Q: What does r²SCAN+U give for monoclinic nickel dichromate (No. 4) (temperature: 300) (remark: without scattering by spins)?
A: The lattice thermal conductivity in its best direction at 300 K by the Boltzmann equation in r2SCAN+U is 2.22 W/(m K), the mean lattice thermal conductivity with one isotope of each element at 300 K by the Boltzmann equation in r2SCAN+U is 1.70 W/(m K), the lattice thermal conductivity along a at 300 K by the Boltzmann equation in r2SCAN+U is 1.95 W/(m K), the lattice thermal conductivity along b at 300 K by the Boltzmann equation in r2SCAN+U is 1.38 W/(m K) and the lattice thermal conductivity along c at 300 K by the Boltzmann equation in r2SCAN+U is 1.96 W/(m K).

Task: estimate the r²SCAN+rVV10 result for IrAsS (Pca21).
Answer: energy of formation -0.72 eV/atom

Q: What does r²SCAN+rVV10 give for a (001)-oriented surface of orthorhombic HfSnGeS₄ (No. 62)?
A: The ionization energy is 4.84 eV.

Task: estimate the vdW-DF3-opt2 result for trigonal PtTeSe (No. 156).
Answer: volume 22.5 Å³/atom

Q: What does Boltzmann equation in r²SCAN+U give for rhombohedral FeAl(BO₃)₂ (No. 148) (temperature: 300) (remark: without scattering by spins)?
A: The mean lattice thermal conductivity in r2SCAN+U at 300 K is 21.0 W/(m K), the lattice thermal conductivity in its worst direction at 300 K by the Boltzmann equation in r2SCAN+U is 18.96 W/(m K) and the ratio of the best direction's lattice thermal conductivity to the worst's at 300 K by the Boltzmann equation in r2SCAN+U is 1.16.

Q: What does HSE give for tetragonal RuOs₂Al₂Ge₃ (No. 118)?
A: The calculated band gap is 1.07 eV.

Q: What does Boltzmann equation in PET-MAD, on a structure that the potential relaxed and DFT didn't give for tetragonal Mg₂ZnSb₂ (No. 142) (temperature: 300)?
A: The mean lattice thermal conductivity at 300 K by the Boltzmann equation in a learned potential is 1.29 W/(m K), the lattice thermal conductivity in its best direction at 300 K by the Boltzmann equation in a learned potential is 1.34 W/(m K), the lattice thermal conductivity in its worst direction at 300 K by the Boltzmann equation in a learned potential is 1.17 W/(m K), the ratio of the best direction's lattice thermal conductivity to the worst's at 300 K by the Boltzmann equation in a learned potential is 1.15, the mean lattice thermal conductivity with one isotope of each element at 300 K by the Boltzmann equation in a learned potential is 1.29 W/(m K) and the mean width of the phonons, as a share of their frequency, at 300 K by the Boltzmann equation in a learned potential is 2.93 %.

Task: estimate the r²SCAN result for BiSnTe4 (P-3m1).
Answer: density 6.70 g/cm³, energy above competing phases 27 meV/atom and cohesive energy 2.60 eV/atom